HSE06 on r²SCAN geometries run on a-InZnO (In:Zn = 5:1), In atom (bonded to 5 O; to 6 O without the defect; 2.46 Å from the defect) at an O vacancy holding one H (charge +1; as H on metal; the missing O was bonded to 4 In; nearest metals In at 2.0 Å, In at 2.3 Å, In at 2.5 Å, In at 2.9 Å and Zn at 3.4 Å) (remark: such values missed their lab check, which had only other elements; a learned potential made the glass) finished: ¹¹⁵In NQCC (C_Q) = -270 MHz